Calculated properties

| Formula | Case | Functional | Remark | Result |
|---|---|---|---|---|
| a free-standing (011) film of 4 cation layers cut from polar orthorhombic (Pca21) ZrO2 | polar axis c, with 1 × (OH⁻ added on the positive face and H⁺ added on the negative face) per 38 Å² cell | r2SCAN+rVV10 | not checked against measurements | avg. cation Bader charge, cation layer no. 1 from positive polar face 2.63 e; avg. cation Bader charge, cation layer no. 2 from positive polar face 2.65 e; avg. cation Bader charge, cation layer no. 3 from positive polar face 2.68 e; avg. cation Bader charge, cation layer no. 4 from positive polar face 2.61 e |
| SiI2N(CH3)2(a) → SiIN(CH3)2(a) + I(a) on the Si-terminated (10-12) face of TaSi2 | - | r2SCAN+rVV10//rev-vdW-DF2 | the same calculation in rev-vdW-DF2 missed its lab check | activation barrier relative to the adsorbed reactant 0.44 eV |
| CHCHCHCHC* + O* → CHCHCCHC* + OH* on Co(0001) | - | RPBE//rev-vdW-DF2 | not checked against measurements | ΔE_rxn (species adsorbed separately) 0.47 eV |
| non-crystalline HfO2 layer over a non-crystalline InGaZnO4 underlayer | O atom (bonded to 1 Ga at 1.97 Å and 2 In at 2.12 to 2.17 Å; 2.0 Å into the amorphous InGaZnO4 from the interface) in a stack | PBEsol ΔSCF on HSE06 geometries | atoms' shifts narrowly missed their lab check; one small model of the interface | core-level shift (CLS) of O 1s from its mean binding energy at interior sites of the amorphous InGaZnO4 -0.08 eV; initial-state contribution to the O 1s core-level shift relative to the mean line inside the amorphous InGaZnO4 0.10 eV; electronic relaxation contribution to the O 1s BE shift from the average over interior oxygen atoms of the amorphous InGaZnO4 -0.18 eV |
| the gas-phase dissociative electron attachment e⁻ + P(OMe) → P⁻ + OCH3 | - | CCSD(T)//ωB97X-D3(BJ) | not checked against measurements | thermochemical threshold at 0 K 2.52 eV |
| CoCp(CO)2 adsorbed on bare TiN(100) | undissociated, 0.86 molecules/nm² | rev-vdW-DF2 | the same calculation in r2SCAN+rVV10 missed its lab check; partly dissociated, with a bond stretched by over 18% | ΔE_ads (negative means binding) -1.52 eV |
| pristine C54-TiSi2(001) | reaction [C4H9S]* + HfCl4 → Cl* + [C4H9S]HfCl3 at a full inhibitor layer of butanethiol (bound by BuSH → C4H9S* + H*; 5.1 per nm²), less one molecule per cell,, supercell area 1.57 nm², p_gas = 10 Pa | transition-state theory on rev-vdW-DF2//r2SCAN+rVV10 | not checked against measurements; from a constrained structure, not a true saddle; the products lie above the transition state; the separated products may be too high; the slab has a lower form; the top may be a constrained point on the way into the layer; with estimated vibrations | log10 of the site-normalized net reaction rate in s⁻¹ at 150 °C, with competing channels neglected -8.8; log10 of the site-normalized net reaction rate in s⁻¹ at 250 °C, with competing channels neglected -5.9; log10 of the site-normalized net reaction rate in s⁻¹ at 350 °C, with competing channels neglected -4.0 |
| hydroxylated monoclinic HfO2(-111), with 2.3 terminal OH and 2.3 bridging OH per nm² | N atom (bonded to 2 C and Zr, and to Hf of the surface) of intact adsorbed ZrCp(NMe2)3, coverage 0.76 per nm² | r2SCAN ΔSCF on r2SCAN+rVV10 geometries | not checked against measurements | N 1s core-level shift (CLS) referenced to N with 2 C and one Zr as bonded neighbors in an isolated ZrCp(NMe2)3 molecule 0.17 eV; initial-state part of the N 1s shift (relative to N bonded to 2 C and Zr in gaseous ZrCp(NMe2)3) 1.19 eV; final-state (screening) part of the N 1s shift (relative to N bonded to 2 C and Zr in gaseous ZrCp(NMe2)3) -1.02 eV |